DFT results

| Formula | Method | Remark | Result |
|---|---|---|---|
| cubic GaAs(110) on top of tetragonal CuGaSe2(110) | r2SCAN+rVV10 with HSE06 band edges | - | valence offset (film less substrate) 0.35 eV; conduction offset (film less substrate) 0.29 eV |
| 1L-GeS/ZrC(100) interface | r2SCAN+rVV10 with HSE06 band edges | the sheet didn't stay whole; this method failed a lab check: a barrier's change between two contacts, against spectra | electron barrier 1.325 eV; hole barrier 1.075 eV |
| P4mm BaTiO3(100) on C2/m BiS2(10-1) | r2SCAN+rVV10 | - | work of separation 0.90 J/m²; shortest distance across 2.24 Å; interface dipole -0.69 eV |
| rhombohedral Y6WO12(01-12) on cubic GaP(110) | r2SCAN+rVV10 | - | work of separation 1.21 J/m²; shortest distance across 1.90 Å; interface dipole -1.91 eV |
| Ce(001) on O-ended PdCoO2(0001) (delafossite structure) | r2SCAN+rVV10 | - | spacing 1.83 Å |
| orthorhombic Ru5Si3(110) on cubic MgAu(110) | r2SCAN+rVV10 | - | work of separation 2.74 J/m²; shortest distance across 2.53 Å; contact potential 0.68 eV |
| ErZn12/α-Ga2O3(0001) Schottky contact | r2SCAN | - | interface energy 0.23 J/m² |
| Ti3Ga/Si(110) Schottky contact | r2SCAN | - | interface energy 0.05 J/m² |